DFT results

We ran DFT (PBE) on neutral V_Mo in A15 Mo₃Si (32-atom cell, Si-rich) and found that its formation energy is 1.78 eV. When a neutral Li interstitial in zinc-blende GeC (F-43m) (32-atom cell, C-rich) is calculated with r2SCAN meta-GGA (remark: doubtful), the formation energy is 2.28 eV. When neutral Rbᵢ in Rb4 Se4 Ti1 (P4̄3m, no. 215) (36-atom cell, from the pure elements) is calculated with DFT (PBE) (remark: doubtful: it includes the strain energy of another functional's geometry), the formation energy is 1.32 eV. When neutral Hf_Zr in Hf1 O4 Zr1 (P2₁, no. 4) (24-atom cell, from the pure elements) is calculated with MACE-MPA-0+D3(BJ) (machine-learned potential), the formation energy is -0.64 eV. We ran PET-OMat-S (machine-learned potential) on a neutral Y vacancy (site 3 of 3) in Y3GaAlN5 (Cm) (30-atom cell, from the pure elements) and found that its formation energy is 7.35 eV. We ran PET-MAD-S 1.6 (machine-learned potential) on neutral V_Ga (next to 1 As and 3 Sb) in As1 Ga3 P1 Sb1 (P3m1, no. 156) (24-atom cell, from the pure elements) and found that its formation energy is 1.97 eV. When a neutral Si-on-Ge antisite in GeSi2N4 (Imma) (28-atom cell, from the pure elements) is calculated with DFT-LDA (remark: doubtful: it includes the strain energy of another functional's geometry), the formation energy is -2.60 eV. When neutral S_Sn (next to 1 S and 5 Se) in S3 Se5 Sn4 (Cm, no. 8) (24-atom cell, from the pure elements) is calculated with DFT (PBEsol), the formation energy is 2.16 eV. We ran DFT (PBE) on neutral Ge_C in C1 Ge3 (R3m, no. 160) (28-atom cell, Ge-rich) and found that its formation energy is 0.33 eV. We ran SevenNet-l3i5 (machine-learned potential) on a neutral Te vacancy (next to 6 Ge) in ScGe2SbTe5 (P3m1) (36-atom cell, from the pure elements) (remark: doubtful: it includes the strain energy of another functional's geometry) and found that its formation energy is 1.89 eV. When neutral Cᵢ in N1 Zr1 (P6₃/mmc, no. 194) (36-atom cell, N-rich) is calculated with DFT (PBEsol), the formation energy is 4.66 eV. We ran DFT-LDA on a neutral Li interstitial in Li5ScN2Te (P4/mmm) (36-atom cell, from the pure elements) and found that its formation energy is -0.16 eV. When neutral V_Al (next to 3 As and 1 P) in Al4 As3 P1 (Amm2, no. 38) (32-atom cell, from the pure elements) is calculated with SevenNet-0 (machine-learned potential), the formation energy is 2.65 eV. We ran DFT (PBEsol) on neutral V_Mn in Mn1 O4 Se1 (Cmcm, no. 63) (36-atom cell, from the pure elements) (remark: not the ground state) and found that its formation energy is 1.96 eV. We ran vdW-DF2 on neutral V_Cu in wurtzite CuH (48-atom cell, Cu-rich) (remark: doubtful: it includes the strain energy of another functional's geometry) and found that its formation energy is -0.54 eV. When a neutral Mn-on-Co antisite in Ti2MnCo (Fm-3m) (32-atom cell, from the pure elements) is calculated with SevenNet-0 (machine-learned potential), the formation energy is 0.16 eV.